Simulation summary

compound  symmetry  theory  result
ZrMnFe  P3m1  PBEsol+DMFT at 600 K with a fixed double counting  magnetic ions' share of the states at the poorer edge of the gap by DMFT, taken as 0 if there is no gap or a wide band sets it 0.00 %
Mn8Si  P1  r2SCAN meta-GGA  energy of formation -0.05 eV/atom
TiTaN3  Cmcm  r2SCAN meta-GGA  energy of formation -1.29 eV/atom
La2YCuO5  R3m  r2SCAN meta-GGA  volume 16.5 Å³/atom